Simulation summary

At the r²SCAN level, CdSc3N (Pm-3m) (on the lattice of MgSc3N) shows a lowest optical phonon at the zone centre (negative if imaginary) of 130.7 cm⁻¹.
At the PBEsol level, Ni2Nb (Cmcm, #63) (+1.6% (001) biaxial strain, out-of-plane dimension fixed) shows a lowest optical phonon at the zone centre (negative if imaginary) of 69.56 cm⁻¹.
At the r²SCAN level, monoclinic Y2O3 (C2/m, #12) shows a lowest optical phonon at the zone centre (negative if imaginary) of 92.11 cm⁻¹.
At the EAM (force field) level, MoPt2-type Pt2W shows a lowest optical phonon at the zone centre (negative if imaginary) of 64.55 cm⁻¹.
At the LDA level, Ge9Si (R3m) shows a lowest optical phonon at the zone centre (negative if imaginary) of 48.50 cm⁻¹.
According to rVV10, ZrO2 (R-3m) has a lowest optical phonon at the zone centre (negative if imaginary) of 27.16 cm⁻¹.
At the PBEsol level, A15 PtCr3 (Pm-3n, #223) shows a lowest optical phonon at the zone centre (negative if imaginary) of 86.55 cm⁻¹.
At the PET-MAD-S 1.6+D3(BJ) (machine-learned potential) level, H (P6_3/mmc, #194) (at a pressure of 4 GPa) shows a lowest optical phonon at the zone centre (negative if imaginary) of -376.3 cm⁻¹.
According to r²SCAN, ZnPd3O6 (Cmmm, #65) has a lowest optical phonon at the zone centre (negative if imaginary) of 92.03 cm⁻¹, a mean lattice thermal conductivity at 300 K of 16.16 W/(m K) and a mean lattice thermal conductivity at 300 K with a single isotope of each element of 16.71 W/(m K).
At the r²SCAN level, Ga5N2PAs2 (Cm) shows a lowest optical phonon at the zone centre (negative if imaginary) of 73.63 cm⁻¹.
At the MACE-MPA-0 (machine-learned potential) level, Zn2Mg3O5 (R-3m, #166) shows a lowest optical phonon at the zone centre (negative if imaginary) of 88.50 cm⁻¹.
According to HSE06, Sn3Cu2Sc (P6/mmm, #191) has a lowest optical phonon at the zone centre (negative if imaginary) of -79.67 cm⁻¹.
According to SG4, ZnBeS2 (I-42d, #122) has a lowest optical phonon at the zone centre (negative if imaginary) of 108.9 cm⁻¹.
According to PET-OMat-S (machine-learned potential), W2MoGeC4 (P3m1) has a lowest optical phonon at the zone centre (negative if imaginary) of 40.69 cm⁻¹.
According to PBEsol, TiCaF6 (Fm-3m, #225) has a lowest optical phonon at the zone centre (negative if imaginary) of 21.20 cm⁻¹, a mean electronic relative permittivity of 2.154, a long-wavelength refractive index (mean over directions) of 1.468 and a birefringence (extraordinary less ordinary index) of 0.000.
According to PET-OMat-S (machine-learned potential), Si3C (Imm2, #44) (in the Ge3C lattice) has a lowest optical phonon at the zone centre (negative if imaginary) of 119.0 cm⁻¹.
According to HISS+SOC, ZnAgCuSiSe4 (I-4, #82) has a lowest optical phonon at the zone centre (negative if imaginary) of 55.32 cm⁻¹.
According to r2SCAN+D3(BJ), NaHClBr (Cm, #8) (biaxially strained by -0.75% in the (100) plane) has a lowest optical phonon at the zone centre (negative if imaginary) of 75.33 cm⁻¹, a mean electronic relative permittivity of 2.495 and a long-wavelength refractive index (mean over directions) of 1.580.
According to PBEsol, Au2W3Ti3 (R32, #155) has a lowest optical phonon at the zone centre (negative if imaginary) of 68.33 cm⁻¹.
At the r2SCAN+D4 level, Zn4MgSe5 (I-4m2, #119) (biaxially strained by -4.5% in the (001) plane) shows a lowest optical phonon at the zone centre (negative if imaginary) of 44.05 cm⁻¹, a mean electronic relative permittivity of 5.934, a long-wavelength refractive index (mean over directions) of 2.436 and a birefringence (extraordinary less ordinary index) of 0.041.
At the PBEsol level, Ag3Ru (P-6m2, #187) shows a lowest optical phonon at the zone centre (negative if imaginary) of 51.93 cm⁻¹.
At the HSE12s level, YLaP2 (P4/mmm, #123) shows a lowest optical phonon at the zone centre (negative if imaginary) of 102.5 cm⁻¹.
According to PBEsol, AgNa3F3Br (Pm-3m, #221) has a lowest optical phonon at the zone centre (negative if imaginary) of -84.67 cm⁻¹, a mean electronic relative permittivity of 2.707, a long-wavelength refractive index (mean over directions) of 1.645 and a birefringence (extraordinary less ordinary index) of 0.000.
According to r²SCAN, Cd2Zn2S3Se (R3m) has a lowest optical phonon at the zone centre (negative if imaginary) of 34.46 cm⁻¹, a mean lattice thermal conductivity at 300 K of 7.657 W/(m K), a lattice thermal conductivity across the c axis at 300 K of 8.294 W/(m K) and a mean lattice thermal conductivity at 300 K with a single isotope of each element of 7.954 W/(m K).
According to PET-MAD-S 1.6+D3(BJ) (machine-learned potential), SrOBr (C2/m) (at 1.5 GPa) has a lowest optical phonon at the zone centre (negative if imaginary) of 69.73 cm⁻¹.
At the r²SCAN level, AlGaIn2As3P (Cm, #8) (biaxially strained by -1% in the (001) plane) shows a lowest optical phonon at the zone centre (negative if imaginary) of 51.44 cm⁻¹.
According to r²SCAN, ZnCd3STe3 (R3m, #160) has a lowest optical phonon at the zone centre (negative if imaginary) of 25.02 cm⁻¹, a mean lattice thermal conductivity at 300 K of 4.476 W/(m K), a lattice thermal conductivity across the c axis at 300 K of 4.773 W/(m K) and a mean lattice thermal conductivity at 300 K with a single isotope of each element of 4.557 W/(m K).
According to PBEsol, Fe2Mn4GeSi (P-4m2, #115) (at a pressure of 8 GPa) (remark: doubtful) has a lowest optical phonon at the zone centre (negative if imaginary) of 162.5 cm⁻¹.
At the r²SCAN level, Cu3Au2 (I4/mmm, #139) (at a pressure of 12 GPa) shows a lowest optical phonon at the zone centre (negative if imaginary) of 91.44 cm⁻¹.
According to PET-OMAD-S (machine-learned potential), K2Tl3InI6 (C2) has a lowest optical phonon at the zone centre (negative if imaginary) of 19.00 cm⁻¹.
According to HSE06, GaRhEu (P4/nmm, #129) has a lowest optical phonon at the zone centre (negative if imaginary) of 71.46 cm⁻¹.
At the PET-OMAD-S (machine-learned potential) level, ZnSrAsF (P4/nmm, #129) (in the BaZnAsF lattice) shows a lowest optical phonon at the zone centre (negative if imaginary) of 44.67 cm⁻¹.